Crystal, System, Method, Remark, "log10 of the equilibrium fractional coverage by the intact molecule at 250 °C, ignoring reactions"
amorphous SiO2 with 4.1 OH per nm², "tetrakis(tert-butoxo)hafnium adsorbed on a full inhibitor layer of trimethoxy(propyl)silane (bound by Si(nPr)(OMe)3 + H* → SiC5H13O2* + CH4O; 2.8 per nm²), less one molecule per cell,, 1.45 nm² cell, gas at 10 Pa", transition-state theory on r²SCAN+rVV10, not checked against measurements; crowded by its periodic images; one patch of a glass that a learned potential made; the slab has a lower form; with estimated vibrations, -8.2
a-Al₂O₃ with a surface OH coverage of 7.2 per nm², "TiCl4 adsorbed, cell footprint 1.11 nm², gas pressure set to 10 Pa", transition-state theory on r²SCAN+rVV10, not checked against measurements; one patch of a glass that a learned potential made; the slab has a lower form, -0.1
a-HfO₂ with a surface OH coverage of 6.7 per nm², "thiophene adsorbed, cell footprint 1.19 nm², gas pressure set to 10 Pa", transition-state theory on r²SCAN+rVV10, not checked against measurements; one patch of a glass that a learned potential made, -5.0
clean TiN(100), "bis(cyclopentadienyl)ruthenium adsorbed, cell footprint 1.16 nm², gas pressure set to 10 Pa", transition-state theory on r²SCAN+rVV10, not checked against measurements, -5.4